Simulation summary

We ran r2SCAN+rVV10 on a surface W atom (bonded to H and 10 W, and to C and Si of the adsorbate; 0.1 Å above the adsorbate-free surface's top heavy atom; one of 2 alike) beside the adsorbed product of the step SiMe3(NMe2) → SiMe3* + NMe2* on clean (110) surface of tungsten (areal coverage of 0.88 per square nanometer) (remark: the product may have lower forms) and found that its W–H bond length is 2.14 Å, its length of the shortest tungsten–tungsten bond is 2.74 Å, its upper end of the W–W bond-length range is 3.21 Å, its d(W–C_ads) is 2.65 Å and its d(W–Si_ads) is 2.77 Å.